Simulation summary

the gas-phase reaction IrCp(chd) → Ir(chd) + Cp (chd: 1,3-cyclohexadiene) was studied in a collision-limit estimate on ωB97M(2)//PBE0-D3(BJ) (remark: not checked against measurements), where its log10 of an upper bound on the high-pressure rate constant in s⁻¹ (200 °C) equals -40.6, its log10 of an upper bound on the high-pressure rate constant in s⁻¹ (300 °C) equals -29.8 and its log10 of an upper bound on the high-pressure rate constant in s⁻¹ (400 °C) equals -22.3.
an isolated pair of neutral Pd and Bi atoms (lowest electronic state found, relative to the separate atoms) was studied in scalar-relativistic Hartree-Fock (remark: not checked against measurements; lacks spin-orbit coupling, which matters here), where its interaction energy (1.2 Å apart) equals 142.9 eV, its interaction energy (1.3 Å apart) equals 93.10 eV, its interaction energy (1.4 Å apart) equals 60.23 eV, its interaction energy (1.5 Å apart) equals 38.94 eV, its interaction energy (1.6 Å apart) equals 25.08 eV and its interaction energy (1.8 Å apart) equals 10.14 eV.
Within r2SCAN+rVV10 with HSE06 band edges, a Si_B center in hexagonal boron nitride (remark: a charge may not be stable; the host's gap may be too narrow; this method missed its lab check) is found to have a transition level above valence band (+1/0) of 3.56 eV, a transition level below conduction band (+1/0) of 1.96 eV, a transition level above valence band (0/-1) of 3.68 eV and a transition level below conduction band (0/-1) of 1.83 eV. In the lab, BN (h-BN, P63/mmc) shows a defect level below the conduction band of 1.2 eV (film, for Si, donor, approximate, measured above 700 K, temperature-dependent resistivity). In the lab, BN (hexagonal, P63/mmc) shows a defect level below the conduction band of 1.2 eV (film, for Si, donor, measured above 700 K, temperature-dependent resistivity).
Within r2SCAN+rVV10, initially bare Si(100), with buckled dimers (p(2×2)), after adsorbing 6.8 HCl per nm² (1.18 nm² cell) (remark: a rebuilt layer, which a real surface needn't reach) is found to have a mean Bader charge before the modification (lifted surface Si bonded to 3 Cl of the added atoms) of 0.32 e, a mean length of the intact back bonds to Si before the modification (lifted surface Si bonded to 3 Cl of the added atoms) of 2.338 Å and a mean length of the intact back bonds to Si after the modification (lifted surface Si bonded to 3 Cl of the added atoms) of 2.342 Å.
Within transition-state theory on HSE06-D3(BJ)//r2SCAN+rVV10, the reaction O-H* + HfCp2Cl2 → O-Hf(C5H5)2Cl* + HCl (HfCp2Cl2 = dichlorobis(cyclopentadienyl)hafnium) at a full inhibitor layer of bis(dimethylamino)dimethylsilane (bound by SiMe2(NMe2)2 + H* → SiC4H12N* + C2H7N; 1.7 per nm²) on amorphous HfO2 with 6.7 OH per nm² (1.19 nm² cell, gas at 10 Pa) (remark: not checked against measurements; from a constrained structure, not a true saddle; one patch of a glass that a learned potential made; with estimated vibrations) is found to have a Arrhenius activation energy of the reaction from the adsorbed state (250 °C) of 1.36 eV, a log10 of the rate constant of the reaction from the adsorbed state in s⁻¹ (250 °C) of 0.4 and a log10 of the reaction probability per collision (250 °C) of -12.3.
Within DFT (r2SCAN), a Si dangling bond (backed by two Ge and one O) with added NH2 near the interface of HfO2/SiO2 on Si0.75Ge0.25(001) strained to Si (0.4 Å into the Si0.75Ge0.25 from interface 4, the lower (001) face of Si0.75Ge0.25 against SiO2) (remark: one site in one model; the site was built around H, so may be tight; a lower structure may be missing; not checked against measurements) is found to have a passivation reaction energy (negative if exothermic) exchanging atoms with N2 molecules and H2 molecules (Fermi level at mid-gap of Si0.75Ge0.25) of -2.82 eV and a passivation reaction energy (negative if exothermic) from NH3, releasing 1/2 H2 (Fermi level at mid-gap of Si0.75Ge0.25) of -1.83 eV.
The F_C-N_i associate in 4H-silicon carbide (4H polytype, charge +1, spin 1/2, on the hexagonal site of C, about Cs symmetry, nucleus: C with 4 Si at 1.85 to 1.89 Å, 2.64 Å from the atom with the most spin, mean of 2 alike) was studied in PBEsol on HSE06 geometries (remark: a lower, rearranged state exists), where its isotropic ¹³C hyperfine coupling a equals 1.71 MHz, its axial ¹³C hyperfine coupling b (A∥ = a + 2b) equals 2.77 MHz and its net spin on the atom (in its Voronoi cell) equals 0.022 electrons.
the gas-phase reaction VMe4 → VMe3 + Me was studied in a collision-limit estimate on PBE0-D3(BJ) (remark: not checked against measurements), where its log10 of an upper bound on the high-pressure rate constant in s⁻¹ (200 °C) equals -5.1, its log10 of an upper bound on the high-pressure rate constant in s⁻¹ (300 °C) equals -1.0 and its log10 of an upper bound on the high-pressure rate constant in s⁻¹ (400 °C) equals 1.8.
Within ωB97M-V//ωB97X-D3(BJ), gaseous WI2 (name: tungsten diiodide) (remark: not checked against measurements) is found to have a vertical ionization energy of 7.92 eV, an adiabatic ionization energy of 7.84 eV and an adiabatic electron affinity of 2.35 eV.
Within r2SCAN (VASP), Ru-site As at the (111) ISF in cubic ruthenium in Fm-3m (remark: this method missed its lab check; the reference site may not be converged) is found to have a change in the fault energy per 1% of sites (estimated for a dilute random solution) of 32.1 mJ/m².
An O vacancy with added N (charge -1; 5.3 Å into the amorphous Al2O3 from the interface; nearest its centre are N at 0.0 Å, Al at 1.8 Å and Al at 1.9 Å) in a stack of a-Al2O3/a-In3GaZn2O8 stack was studied in PBEsol on HSE06 geometries (remark: atoms' shifts narrowly missed their lab check; one small model of the interface), where its initial-state O 1s binding-energy shift caused by the defect (one atom 2.7 Å from the defect's centre) equals -0.63 eV, its initial-state O 1s binding-energy shift caused by the defect (one atom 2.8 Å from the defect's centre) equals -0.36 eV, its initial-state O 1s binding-energy shift caused by the defect (one atom 2.9 Å from the defect's centre, the lower in value of 2 sorts there) equals -0.55 eV, its initial-state O 1s binding-energy shift caused by the defect (one atom 2.9 Å from the defect's centre, the higher in value of 2 sorts there) equals -0.43 eV, its initial-state O 1s binding-energy shift caused by the defect (one atom 3.0 Å from the defect's centre, the lower in value of 2 sorts there) equals -0.33 eV and its initial-state O 1s binding-energy shift caused by the defect (one atom 3.0 Å from the defect's centre, the higher in value of 2 sorts there) equals -0.13 eV.
Within r2SCAN + T-matrix and Boltzmann transport, a Li_i center in zinc blende GeSi (ordered host, defect in charge state +1, excluding free-carrier scattering) (remark: this method missed its lab check on dopants that give free carriers; the real, disordered material conducts heat much less well) is found to have a threshold defect concentration (lowering the lattice thermal conductivity at 300 K by 10%) of 5.2e+19 cm⁻³.
Within RPBE//rev-vdW-DF2, dissociation of adsorbed CH3CH2CH3 into CH3CH2CH2* and H* on Al-terminated θ-CuAl2(001) (remark: the reactant is unbound in this method, so this means little) is found to have an activation barrier from the adsorbed reactant of 1.55 eV.
gaseous SiMeBr⁺ (doublet, cation of: bromo(methyl)silicon) was studied in ωB97X-D3(BJ), where its Hirshfeld charge on the Si atom equals 0.65 e, its Hirshfeld charge on the methyl ligand equals 0.17 e, its Hirshfeld charge on the Br atom equals 0.18 e, its Hirshfeld spin population on the Si atom equals 0.67, its Hirshfeld spin population on the methyl ligand equals 0.18 and its Hirshfeld spin population on the Br atom equals 0.15.
Yb substituting for Li at a (11-20)-oriented 180° domain wall in R3c LiNbO3 (Y-type wall, q = +2, defect at (0.25, 0.25, 0.25) in the rhombohedral cell of the paraelectric parent, 82 Å² of wall per defect) was studied in r2SCAN+rVV10 (remark: not checked against measurements; uncorrected for its images' field, which can attract the wall), where its barrier for the wall to step through the defect (easier direction) equals 0.188 eV, its barrier for the wall to step through the defect (harder direction) equals 0.195 eV, its highest overall climb for the wall to pass the defect (easier direction) equals 0.272 eV and its highest overall climb for the wall to pass the defect (harder direction) equals 0.289 eV.
Within rev-vdW-DF2, the reaction Mo(CH2CHCHCH2)2* → Mo(CH2CHCHCH2)* + CH2CHCHCH2* on Mo(110) (remark: this method missed its lab check; the barrier may be too low, as DFT didn't follow the whole path; the barrier may be far too high, as the path may not begin at the reactant's lowest pose) is found to have an activation barrier from the adsorbed reactant of 1.11 eV.
Within detailed balance with unit sticking on r2SCAN+rVV10//rev-vdW-DF2, SiCl2F2 adsorbed on Si-terminated MnP-type RhSi(011) (axes b < a < c) (remark: the same calculation in rev-vdW-DF2 missed its lab check on binding energies) is found to have a log10 of the desorption rate constant in s⁻¹ (200 °C) of 11.9, a log10 of the desorption rate constant in s⁻¹ (300 °C) of 12.5 and a log10 of the desorption rate constant in s⁻¹ (400 °C) of 12.9.
Within ωB97M-V//ωB97X-D3(BJ), the gas-phase dissociation Mg(NHMe)2⁻ → Mg(NHMe) + NHMe⁻ (remark: not checked against measurements) is found to have a dissociation energy at 0 K of 3.00 eV.
Within DFT (r2SCAN), monoclinic (P21/c) Hf0.5Zr0.5O2 with Ta on 6.25% of the cation sites and N on 3.12% of the anion sites (stress-free, one quasi-random Hf15Zr15Ta2O62N2 cell) is found to have a mean static permittivity (at fixed strain) of 19.3, a lowest principal static permittivity (at fixed strain) of 16.0, a middle principal static permittivity (at fixed strain) of 20.3 and a highest principal static permittivity (at fixed strain) of 21.7.
The reaction 1/2 O2(g) → O(surface) on O/Rh(100) with 0.9 O atoms nm⁻² adsorbed on the originally clean surface (1.15 nm² surface cell) was studied in rev-vdW-DF2//r2SCAN+rVV10 (remark: r2SCAN+rVV10 missed its lab check), where its mean reaction energy (from zero up to this coverage) equals -2.19 eV.
Within harmonic transition-state theory on rev-vdW-DF2, Al(CH3)2ClF(ads) → Al(CH3)2F(ads) + Cl(ads) on Al-terminated Al3Ta(110) (remark: this method missed its lab check on barriers) is found to have a log10 of the forward rate constant in s⁻¹ (200 °C) of 6.1, a log10 of the forward rate constant in s⁻¹ (300 °C) of 7.3, a log10 of the forward rate constant in s⁻¹ (400 °C) of 8.1 and a log10 of the backward rate constant in s⁻¹ (300 °C, per site at unit coverages) of 8.4.
Within LAK, hexagonal AsLuPt in P6_3/mmc (r²SCAN geometry) is found to have a product ρλ of resistivity and mean free path (constant mean free path, along a) of 44.5 ×10⁻¹⁶ Ω m², a product ρλ of resistivity and mean free path (constant mean free path, along c) of 16.9 ×10⁻¹⁶ Ω m² and a product ρλ of resistivity and mean free path (constant mean free path, from the conductivity's mean over directions) of 28.8 ×10⁻¹⁶ Ω m².
Within LDA on r2SCAN+rVV10 geometries, a shorted capacitor of wurtzite Ga0.67Sc0.33N (0001) between Nb-ended NbN(111) electrodes (8 cation planes thick, ordered alloy with zigzag chains of the rarer cation, rock-salt NbN strained to fit the film, abrupt single-domain model) (remark: not checked against measurements; the electrode is strained by up to 6.2%) is found to have an out-of-plane electric field in the film (negative if it opposes the polarization) of -1.0 MV/cm.
the sublimation 1/2 Sn2(NEt2)2(Me)4Cl2(s) → SnC6ClH16N(g) (molecular crystal, space group C2/c, 4 formula units per primitive cell) was studied in r2SCAN-D4//rev-vdW-DF2 (remark: the same calculation in rev-vdW-DF2 missed its lab check on differences between like compounds), where its static sublimation energy (no vibrations) equals 101.9 kJ/mol and its sublimation enthalpy at 298 K (estimated as the static energy minus 2RT) equals 96.9 kJ/mol.